DFT results

- gaseous WClBr3⁺, doublet, cation of: tribromochlorotungsten: ωB97X-D3(BJ) vibrational zero-point energy 0.116 eV, minimum harmonic frequency ω_min 62 cm^-1, harmonic wavenumber of the highest-frequency mode 477 cm^-1
- reaction [TeF(OH)₃(H₂O)] + HF ⇌ [TeF₂(OH)₂] + 2 H₂O in aqueous solution: ωB97M-V/SMD//B3LYP-D4 with no outer waters (remark: not checked against measurements, and ωB97M-V/SMD's mean absolute error on binding constants is 8.1 log units) logarithmic equilibrium constant log K at 25 °C 8.3, ΔrG° at 25 °C -47.3 kJ/mol
- Sn(NMe2)4 adsorbed on bare Ru(0001), coverage 0.99 per nm², reacted: split into SnC6H18N3 (on Ru) and C2H6N (on Ru), 1 Sn-N bond opened: r²SCAN+rVV10 (remark: this method missed its lab check; other products may be lower) adsorption energy of the reacted state relative to the gas-phase molecule (negative if exothermic) -5.52 eV
- InGaZnO4 [P2/m], Co on Ga's site, with its cations ordered, in its lowest form at each charge: DD-r²SCAN (remark: not checked against measurements) acceptor ionization energy (0/1-) 2.61 eV, linear pressure coefficient of ε(0/-1) − E_VBM 12 meV/GPa, rate of change with pressure of EC − ET for the (0/-1) level 11 meV/GPa
- cubic CoSi₂ [Fm3̄m, cubic], Si-site vacancy: r2SCAN (remark: not checked against measurements) migration volume 2.9 Å³, magnitude of the imaginary frequency at the saddle point 5.2 THz
- oxygen interstitial near the heterointerface of an amorphous Al₂O₃ film on amorphous InGa₃Zn₂O₈, amorphous Al₂O₃ layer, 2.9 Å away from interface 2, bonded to 2 oxygen when the charge is +2 and to 3 aluminum when it is -2: r2SCAN (remark: one site in one model; the same calculation in HSE06 missed its lab check) effective correlation energy U for defect charge q = +1 1.07 eV, effective correlation energy U for defect charge q = 0 0.57 eV, effective correlation energy U for defect charge q = -1 0.24 eV
- reaction Ti(N(CH3)2)* → Ti* + N(CH3)2* on Si-terminated TiSi(210) (axes b < c < a): rev-vdW-DF2 Ti-N separation at the saddle point for the dissociating bond 3.56 Å, imaginary frequency of the transition state (magnitude, rigid slab) 50 cm^-1, net Bader charge of the adsorbate at the transition state 0.23 e, ΔE_ZPE‡ for the forward reaction -0.02 eV
- gaseous TiF3(C2H4), name: (ethylene)trifluorotitanium: ωB97M-V//ωB97X-D3(BJ) (remark: not checked against measurements) adiabatic IP 7.92 eV
- reaction AlCpCl2* → AlCpCl* + Cl* on Al/Rh-terminated RhAl(110): harmonic transition-state theory on r²SCAN+rVV10//rev-vdW-DF2 (remark: the same calculation in rev-vdW-DF2 missed its lab check on barriers) log10(kf/s⁻¹) at 200 °C 10.1, log10(kf/s⁻¹) at 300 °C 10.5, log10(kf/s⁻¹) at 400 °C 10.8, log10 of the reverse rate constant in s⁻¹ at 300 °C, per site at unit coverages 9.2, reactive sticking coefficient at 300 °C (log10) 0.0
- H₃PO₄-assisted Si-O hydrolysis step in aqueous etching of SiO₂ (modeled by the Si(OH)₃-OSiF₃ cluster), microsolvated by 3 extra waters, 1 mol/L etchant, associative route: LC-ωPBE-D3(BJ)/SMD//B3LYP-D4 (remark: this method missed its lab check; the change with temperature is unreliable) log10 of the reaction rate per bond in 1/s from the Eyring equation at 80 °C with 1 M etchant -1.0, log10 of the reaction rate per bond in 1/s from the Eyring equation at 160 °C with 1 M etchant -0.6
- (2×1) Si(100) with Cl on every dimer atom, one each, etch step Cl2(g) → Cl (held as an anion, near the surface but with no covalent bond to it) + Cl (on a further Si and a further Si), with the surface's Si-Si parted (the first reaction of Cl2 near the Si-Si back bond of (*Si)SiCl3; once the site has reacted with 2 Cl2; Ge in place of one of the site's Si neighbours), periodic surface cell, 1.18 nm² in area: rev-vdW-DF2//r²SCAN+rVV10 (remark: r2SCAN+rVV10 missed its lab check on barriers; a higher saddle may lie on the way; another bond may react more easily; includes the strain of a crowded layer) E(TS) − E(adsorbed state) 0.85 eV, relative energy of the transition state, with the separated reactants as zero 0.67 eV, reverse barrier 0.22 eV, Ea,overall (largest rise from any state to a later one) 0.85 eV
- wurtzite GaN [P63mc], Na on Ga's site: DD-RSH-CAM most positive stable charge 1 e, minimum stable charge state -2 e
- NH₃ on N/Ti-terminated TiN(100): rev-vdW-DF2 (remark: this method missed its lab check on binding energies) adsorption Gibbs free energy ΔG_ads(T, p) at T = 200 °C and p = 10 Pa, harmonic approximation 0.26 eV, adsorption Gibbs free energy ΔG_ads(T, p) at T = 300 °C and p = 10 Pa, harmonic approximation 0.47 eV, adsorption Gibbs free energy ΔG_ads(T, p) at T = 400 °C and p = 10 Pa, harmonic approximation 0.68 eV
- hexagonal GeO₂, B-for-Ge substitution, charge 0, spin 1/2, about C1 symmetry, nucleus: Ge with 4 O at 1.73 to 1.78 Å, 1.78 Å from the atom with the most spin: r²SCAN on HSE06 geometries atomic spin population (Voronoi partitioning) -0.009 electrons
- H₂(ads) → 2 H(ads) on Rh(111) with 9.9 preadsorbed O atoms per nm², slab area 1.01 × 10⁻¹⁴ cm² per cell: rev-vdW-DF2 (remark: this method missed its lab check on clean surfaces' barriers; the layer rearranges into a higher form than its reference, and a lower one may exist; the search may have missed a lower arrangement of the layer; getting through the layer probably has a higher barrier) forward activation barrier from the adsorbed reactant 0.43 eV, Ea,rev (from separately adsorbed products) 0.46 eV, transition-state energy relative to the gas-phase reactant 0.36 eV
- amorphous 1:3:6 indium-gallium-zinc oxide, O atom (of a hydroxyl; neighbours Ga at 1.86 Å (which has 4 O), Zn at 1.91 Å (4 O); H at 1.005 Å; 1.0 Å from the defect) at interstitial H (charge +1; as a hydroxyl; nearest metals Zn at 2.4 Å, Ga at 2.5 Å, Zn at 2.6 Å, Zn at 2.8 Å and Zn at 2.9 Å): r²SCAN with half a core hole (remark: such values missed their lab check; a learned potential made the glass) O K-edge absorption onset shift relative to the same atom without the defect 2.15 eV, O K-edge XAS centroid shift vs. the same atom in the defect-free structure 1.52 eV
- monoclinic ZrO2 [P21/c], interstitial F, net spin 1 μB at charge 0 and 0 μB at charge -1, in a metastable form at charge -1: HSE06 + one-dimensional multiphonon theory (remark: such values missed their lab check badly, and real capture can be far faster) direct multiphonon electron capture cross-section at 300 K, charge state 0 4.3e-20 cm², direct multiphonon electron capture cross-section at 150 K, charge state 0 3.9e-21 cm², direct multiphonon electron capture cross-section at 450 K, charge state 0 2.9e-19 cm², electron capture coefficient Cn at 300 K by direct multiphonon capture, initial charge state 0 2.9e-13 cm³/s, activation energy of the electron capture cross-section near 300 K, charge state 0 0.12 eV
- (010) 180° domain wall in orthorhombic Pca21 Hf₀.₈₈₉La₀.₀₅₆Ta₀.₀₅₆O₂, same tetragonal pattern on both sides, polar layers in registry, one random alloy configuration, 216-site supercell: r²SCAN+rVV10 (remark: not checked against measurements; a layer may have turned towards the monoclinic phase) domain wall energy 331 mJ/m²
- the gas-phase dissociation AlH2(NEt2)⁺ → AlH2⁺ + NEt2: ωB97M-V//ωB97X-D3(BJ) (remark: not checked against measurements) dissociation energy D_0 3.11 eV
- gaseous GaCl(NHtBu), name: (tert-butylamido)chlorogallium: ωB97M-V//ωB97X-D3(BJ) (remark: not checked against measurements) AEA 2.37 eV
- a-SiO₂ with 4.1 surface OH sites per nm², band of the torsion of OH bonded to Si (one mode per cell) at the reacting site after the step O-H* + O-Hf(C5H5)(NMe2)2* → (O)2Hf(C5H5)(NMe2)* + HNMe2 (earlier: HfCp(NMe2)3 binds at O-H and loses NMe2 as HNMe2), computational cell 1.5 nm² in area: rev-vdW-DF2 (remark: such values missed their lab check in r2SCAN+rVV10; one small patch, and a learned potential made the glass; the product may have lower forms) vibrational frequency in the harmonic approximation 795 cm^-1
- alpha-Al₂O₃ [R3̄c, rhombohedral], defect pair of a N-for-O substitution and an O-site vacancy, q = 0, S = 1/2, approximately C1 symmetry: HSE06 N↑ − N↓ summed over all Al atoms 0.67 electrons, N↑ − N↓ summed over all N atoms 0.06 electrons, N↑ − N↓ summed over all O atoms 0.27 electrons
- reaction Pt(OH)₂(g) + e⁻ → Pt(OH)⁺(g) + OH(g) + 2e⁻: CCSD(T)//ωB97X-D3(BJ) (remark: not checked against measurements; a ground state's spin is unsure) reaction threshold energy from thermochemistry at 0 K 12.78 eV
- amorphous In-Ga-Zn oxide (In:Ga:Zn = 1:3:2), Ga atom (bonded to 4 O; 3.93 Å from the defect) at interstitial H (charge -1; as H on metal; nearest metals Zn at 1.7 Å, Zn at 2.1 Å, Ga at 2.5 Å, In at 3.2 Å and Zn at 3.4 Å): LAK on r²SCAN geometries (remark: such values missed their lab check; a learned potential made the glass; usually not the lowest form at this charge) quadrupole interaction constant C_Q of the ⁷¹Ga nucleus -21.3 MHz